First-principles data

With r2SCAN, we obtain for a Ga atom (bonded to 5 O; 3.29 Å from the defect) at interstitial H (charge +1; as a hydroxyl; nearest metals Zn at 2.2 Å, Ga at 2.3 Å, In at 2.4 Å, In at 2.6 Å and Zn at 2.7 Å) in amorphous-phase InGaZnO4 (remark: such values missed their lab check; a learned potential made the glass) a ⁷¹Ga quadrupolar coupling constant C_Q of -19.4 MHz and an EFG tensor asymmetry of 0.36.
With LAK on r²SCAN geometries, we obtain for a Ga atom (bonded to 4 O; 3.46 Å from the defect) at an O vacancy holding two H (charge 0; as two H on metals; the missing O was bonded to 3 Ga; nearest metals Ga at 1.7 Å, Ga at 1.9 Å, Ga at 2.1 Å, Ga at 2.9 Å and Ga at 3.2 Å) in amorphous Ga2O3 (remark: such values missed their lab check; a learned potential made the glass) a ⁷¹Ga quadrupolar coupling constant C_Q of -17.3 MHz.